Calculated properties

| formula | symmetry | system | method | electron affinity [eV] |
|---|---|---|---|---|
| orthorhombic ScCoH3 (100) | Cmcm | 6.9 Å thin film | DFT (LDA) | 3.14 |
| rhombohedral CdGaAsS (11-20) | R3m | 12.1 Å thin film | MS-B86bl | 3.81 |
| rhombohedral Rb3Na2AuSb2 (11-20) | R-3m | 11.5 Å thin film | DFT-r2SCAN | 1.92 |
| fluorite-type RaF2 (311) | - | 9.5 Å thin film | HISS | 0.98 |
| triclinic C3NH5Br | P-1 | nanosheet, 2 layers thick | r2SCAN+D3(BJ) | 2.89 |
| ThOHCl | R-3m | sheet, 2 layers | DFT (LDA) | 4.18 |
| monoclinic CuGeSiP3 (010) | Cm | 3.7 Å thin film | DFT-r2SCAN | 4.41 |
| Pb3SSe2 | P21/m | (010) surface, 8.5 Å film | DFT-PBEsol | 3.59 |
| monoclinic BaAgI3 (001) | C2/m | 20.3 Å thin film | r2SCAN+D4 | 2.19 |
| Ba3WO6 | C2/m | (010) surface, 6.1 Å film | HSE12 | 1.44 |
| orthorhombic SrCuS2 (001) | Cmcm | 9.0 Å thin film | r2SCAN+SOC | 3.96 |
| monoclinic NbS2Br2 | C2/m | nanosheet, number of layers: 1 | r2SCAN+D3(BJ) | 4.00 |